When the F_{N}–As_{N} center in alpha-GaN (charge +1, spin 1/2, about C1 symmetry, nucleus: Ga with 4 N at 1.93 to 1.95 Å, 5.1 Å from the atom with the most spin) is calculated with hybrid DFT (HSE06) (remark: this charge is never the stable one), the e²qQ/h for ⁶⁹Ga is -5.59 MHz, the asymmetry parameter η is 0.88, the spin density integrated over the atom's Voronoi cell is 0.007 electrons, the Ns↑ − Ns↓ in the atom's PAW sphere is 0.002 electrons, the p-orbital spin population in the atom's PAW sphere is 0.004 electrons and the integrated d spin density inside the atomic PAW sphere is 0.002 electrons.

When C_{O} in β-Ga2O3 (charge -1, spin 1/2, on the O site with 3 Ga at a mean 1.87 Å, about Cs symmetry, nucleus: Ga with 1 C at 1.87 Å and 3 O at 1.87 to 1.91 Å, 1.87 Å from the atom with the most spin, mean of 2 alike) is calculated with PBEsol on HSE06 geometries, the e²qQ/h for ⁶⁹Ga is -42.9 MHz and the spin density integrated over the atom's Voronoi cell is 0.017 electrons.